{"formula": "Mg4Se3S", "sg": "P-43m", "xc": "GGA-PBEsol", "incompressibility [GPa]": 50}
{"formula": "orthorhombic Pt2YLa", "sg": "Amm2", "xc": "PET-OMAD-S (machine-learned potential)", "lowest optical-branch frequency at the BZ center (negative for an imaginary mode) [1/cm]": 62.71}
{"formula": "monoclinic AgCaGe2(010)", "sg": "P2_1/m", "case": "8.5 Å thick", "xc": "HSE", "remark": "doubtful: it includes the strain energy of another functional's geometry", "γ_surf [J m-2]": 0.8}
{"formula": "tetragonal Co5V2Ta", "sg": "I4/mmm", "xc": "r²SCAN", "electronic density of states near the Fermi level (within about 0.2 eV) [states/eV per atom]": 0.899}
{"formula": "cubic ZnAu2Mn(110)", "sg": "Fm-3m", "case": "6.6 Å thick", "xc": "GGA-PBEsol", "net magnetization [μB/atom]": 1.1}
{"formula": "rhombohedral CrCuS2(11-20)", "sg": "R3m", "case": "3.5 Å thick", "xc": "AM05", "remark": "doubtful: it includes the strain energy of another functional's geometry", "γ_surf [J m-2]": 0.6}
{"formula": "Mg2GeSiO6", "sg": "P21/c", "case": "(010) surface, 7.6 Å film", "xc": "HSE", "γ_surf [J m-2]": 1.4}
{"formula": "Mg2BeCdS4", "sg": "R3m", "case": "In substituting for Cd (site 1 of 2), 1 in 6", "xc": "r²SCAN", "substitution energy [eV]": 1.3}
{"formula": "tetragonal AlAu2Ti5(100)", "sg": "I4/mmm", "case": "4.0 Å thick", "xc": "HSE", "electron work function [eV]": 3.8}
{"formula": "hexagonal PdLa2As2", "sg": "P6_3/mmc", "case": "neutral antisite As on the Pd sublattice (As(Pd)), vs. pure elements, 30 atoms/cell", "xc": "MACE-MPA-0 (machine-learned potential)", "formation energy [eV]": 1.1}
{"formula": "hexagonal CuLaO2", "sg": "P6_3/mmc", "case": "Lu at the La position (Lu(La)), substitution level 1/8", "xc": "r2SCANh", "calculated widest band gap in the vicinity of the Fermi level [eV]": 3.639, "calculated electronic gap between occupied and empty levels [eV]": 3.639}
{"formula": "Y3Cu", "sg": "P4/mmm", "case": "(110) surface, 9.8 Å film", "xc": "GGA-PBEsol", "calculated Eg [eV]": 0.0}
{"formula": "monoclinic ZrCr2S4", "sg": "C2/m", "xc": "GGA-PBEsol", "remark": "without LO-TO splitting", "highest optical phonon frequency at Γ [1/cm]": 367}
{"formula": "monoclinic MgAsTe2Br", "sg": "C2/m", "xc": "GGA-PBEsol", "average volume per atom [Å3/atom]": 29}
{"formula": "tetragonal CdNa2GeO4(100)", "sg": "I-4", "case": "12.8 Å thick", "xc": "DFT-LDA", "conduction band minimum below the vacuum level [eV]": 4.7}
{"formula": "tetragonal Al2Nb2Hf", "sg": "P4/mbm", "case": "Ge at the Al position (Ge(Al)), substitution level 1/12", "xc": "r²SCAN", "lattice constant a [angstrom]": 7.176, "lattice parameter c [angstrom]": 3.450, "average nearest-neighbor distance at the 9-coordinate dopant site [angstrom]": 2.712, "per-atom volume change ΔV/V0 [%]": -0.396}
{"formula": "rhombohedral Ni6W7(10-11)", "sg": "R-3m", "case": "12.2 Å thick", "xc": "r2SCAN+rVV10", "γ_surf [J m-2]": 3.6}
{"formula": "trigonal Al6Cu3Ir", "sg": "P3m1", "xc": "PET-OMAD-S (machine-learned potential)", "incompressibility [GPa]": 117}
{"formula": "rhombohedral InHgPSe", "sg": "R3m", "xc": "PET-OMat-S (machine-learned potential)", "polycrystalline shear modulus in the Voigt-Reuss-Hill approximation [GPa]": 21.87, "Hill-averaged Young's modulus [GPa]": 56.97, "stiffness matrix element C11 [GPa]": 78.36, "stiffness matrix element C12 [GPa]": 28.61, "stiffness matrix element C13 [GPa]": 30.89, "stiffness matrix element C33 [GPa]": 97.74}
{"formula": "triclinic SnZn2SiAs4", "sg": "P1", "xc": "r²SCAN", "average volume per atom [Å3/atom]": 23}
{"formula": "rhombohedral ZnLaAsN(11-20)", "sg": "R3m", "case": "5.9 Å thick", "xc": "AM05", "electron work function [eV]": 3.6}
{"formula": "orthorhombic Rh2B(010)", "sg": "Pnma", "case": "5.7 Å thick", "xc": "HSE", "electron work function [eV]": 4.9}
{"formula": "hexagonal Mo2HfN3(10-10)", "sg": "P6_322", "case": "8.7 Å thick", "xc": "HSE", "electronic density of states near the Fermi level (within about 0.2 eV) [states/eV per atom]": 0.379}
{"formula": "triclinic CoCrTe2Br2", "sg": "P-1", "xc": "TASK", "calculated Eg [eV]": 0.0}